Calculated properties

HSE06 hybrid DFT run on ZnIrKH6 (P312) finished: computed band gap = 3.78 eV
HSE06 hybrid DFT run on SnC2O4 (C2/c) finished: computed band gap = 3.82 eV
HSE06 hybrid DFT run on TlRbTe2Se4 (I-42m) finished: computed band gap = 0.00 eV
HSE06 hybrid DFT run on Zr3CSe3 (P2_1/m) finished: computed band gap = 0.00 eV
HSE06 hybrid DFT run on CaLaFeCrO6 (Pc) finished: computed band gap = 2.17 eV
HSE06 hybrid DFT run on ordered InSb0.125As0.875 (F-43m) finished: computed band gap = 0.23 eV
HSE06 hybrid DFT run on BiRbP2S6 (P2_1) finished: computed band gap = 3.18 eV
HSE06 hybrid DFT run on CrGa3Cd2O8 (R-3m) finished: computed band gap = 3.27 eV